Simulation summary

Ag2V2F15 in P-1 | r2SCAN+U | enthalpy of formation: -2.20 eV atom⁻¹
GaNbO4 in P-421m | DD-RSH-CAM with spin-orbit coupling | theoretical difference between the lowest direct and fundamental band gaps (E_dir − Eg) in DD-RSH-CAM: 0.00 eV
MgSn2F6 in Fdd2 | PBE | enthalpy of formation: -2.65 eV atom⁻¹
Rb2PdI5 in P4/mmm | r2SCAN+rVV10 | net magnetization: 0.00 μ_B/atom
V3O5(OH) in Cm | HSE06 | theoretical minimum vertical gap between the valence and conduction bands: 1.61 eV | calculated density: 4.53 g/cc
RbICl in R-3 | PBE | net magnetization: 0.00 μ_B/atom
Li7CuF9 in Cm | r²SCAN (remark: the magnetic order is undecided) | net magnetization: 0.06 μ_B/atom
CdZnCl4 in C2/m | r2SCAN+rVV10 | net magnetization: 0.00 μ_B/atom